Computed values

Cu-Pt compound CuPt4 [I4/m], (001)-plane biaxial strain: +1.6%; hybrid DFT (HSE06); mean atomic volume: 15 Å³/atom
Co-Ni compound Co3Ni [Pm-3m], under 4.5 GPa pressure; PBEsol+DMFT; long-time d-shell moment in the paramagnet (maximum over sites): 0.898 μ_B; maximum equal-time d-shell moment: 1.641 μ_B; mass enhancement factor: 2.474
CaPtMnSi2 (calcium platinum manganese silicide) [I-4m2]; hybrid DFT (HSE06); net magnetization: 0.8 μB/atom
NbIrGe (niobium iridium germanide) [F-43m], fixed NbIrSn cell; hybrid DFT (HSE06); theoretical E_g: 1.4 eV